First-principles data

DD-PBE0 on HSE06 geometries predicts that a substitutional Ge impurity at the Y site paired with a substitutional Ge impurity at the Y site in C-type yttrium oxide (q = -1, S = 1/2, 6-fold and 6-fold coordinated Y sites with mean O–Y distances of 2.28 and 2.28 Å, approximate C1 symmetry) (remark: this charge is never the stable one) has a net spin on all the Ge atoms of 0.50 electrons, a net spin on all the O atoms of 0.48 electrons and a net spin on all the Y atoms of 0.02 electrons.
r2SCAN on HSE06 geometries predicts that Hf on Ge's site next to a vacancy of O in alpha-quartz GeO2 in P3121 (charge +1, spin 1/2, about C1 symmetry) (remark: this charge is never the stable one) has a net spin on all the Ge atoms of 0.63 electrons, a net spin on all the Hf atoms of 0.00 electrons and a net spin on all the O atoms of 0.37 electrons.
PBEsol on HSE06 geometries gives a substitutional Ge impurity at the Zr site paired with an O vacancy defect in monoclinic zirconia in P2<sub>1</sub>/c, monoclinic (q = -1, S = 1/2, 3-fold coordinated O site with a mean Zr–O distance of 2.09 Å, approximate C1 symmetry) a net spin on all the Ge atoms of 0.41 electrons, a net spin on all the O atoms of 0.29 electrons and a net spin on all the Zr atoms of 0.31 electrons.
PBEsol on HSE06 geometries predicts that a substitutional Ge impurity at the La site paired with an O vacancy defect in hexagonal lanthanum oxide in P-3m1, trigonal (S = 1/2 center of charge 0 and roughly Cs symmetry, on the O site coordinated by 4 La at 2.39 Å on average) (remark: this charge is never the stable one) has a net spin on all the Ge atoms of 0.47 electrons, a net spin on all the La atoms of 0.24 electrons and a net spin on all the O atoms of 0.29 electrons.
r2SCAN on HSE06 geometries predicts that a substitutional Ge impurity at the Si site paired with a substitutional Mg impurity at the Si site in β-silicon nitride (spin-1/2 center with charge -1, near-Cs symmetry) has a net spin on all the Ge atoms of 0.00 electrons, a net spin on all the Mg atoms of 0.00 electrons, a net spin on all the N atoms of 1.01 electrons and a net spin on all the Si atoms of 0.00 electrons.
hybrid DFT (HSE06) predicts that a substitutional Y impurity at the Si site in zinc-blende SiGe (ordered alloy phase, net charge 0, electron spin 1/2, defect symmetry ≈ Cs) (remark: sensitive to the k-mesh) has a net spin on all the Ge atoms of 0.67 electrons, a net spin on all the Si atoms of 0.24 electrons and a net spin on all the Y atoms of 0.08 electrons.
DD-PBE0 on HSE06 geometries gives the Mn interstitial in alpha-germanium (lattice fixed at experiment, charge +2, spin S = 5/2, close to Td symmetry) a net spin on all the Ge atoms of 0.95 electrons and a net spin on all the Mn atoms of 4.05 electrons.